Within r²SCAN+U, Y2NiSiO6 (P21/c) is found to have a volume of 13.1 Å³/atom.